Computed values

1. PdTeSe in C2/m: LDA DOS within ~0.2 eV of EF 0.461 states/eV per atom
2. P-AlCTi3, neutral aluminum monovacancy, 35-site supercell, all Δμ = 0 relative to the elemental phases: LDA (remark: doubtful: it includes the strain energy of another functional's geometry) E_f 4.15 eV
3. Zn6Se3TeS2 in P2: PBEsol volume 20.0 Å³/atom
4. RuPtCu2Al8 intermetallic in C222, neutral aluminum monovacancy (next to 11 Al, 2 Cu and 2 Pt), periodic cell with 36 atoms: PBEsol DOS within ~0.4 eV of EF 0.417 states/eV per atom
5. ordered Zr0.5Ti0.5Si in P2_1/m: PBE lattice constant a 5.181 Å, unit cell dimension b 3.725 Å, c-axis lattice parameter 6.808 Å, crystal density 4.937 g/cm^3, mean nearest-neighbour (NN) spacing 2.551 Å, lattice angle β of the conventional cell 91.14 deg
6. Mg3Zn2O5 in C2/m, (100) surface, 12.9 Å film: rigid-ion Morse (force field) E_surf 2.77 J/m2
7. ordered InTe0.25S0.75, two-dimensional structure: LDA calculated band-gap energy 1.74 eV
8. TiNbO4 (titanium niobium oxide) in I-4m2: PBEsol magnetic moment per atom 0.09 μB per atom
9. CO4Si in C222_1, boron substituting for carbon, site fraction 1/4: vdW-DF-cx calculated largest spacing between adjacent energy levels near the Fermi level 6.514 eV, calculated gap between the highest occupied and lowest unoccupied levels 0.000 eV
10. WHfSe4 (tungsten hafnium selenide) in Cm, two-dimensional structure, 2L: r2SCAN+D3(BJ) cleaving energy 0.43 J/m2
11. NiAsSe in P213, neutral Ni-on-As antisite, 24-atom cell: PBE mean outward relaxation of the nearest neighbours around the defect -0.003 Å, maximum displacement of a host atom from its unrelaxed position 0.242 Å
12. CdInAlO4 (cadmium indium aluminum oxide) in R3m, neutral oxygen monovacancy (site 3 of 4), 28-site supercell, all Δμ = 0 relative to the elemental phases: AM05 (remark: doubtful: it includes the strain energy of another functional's geometry) E_f 5.62 eV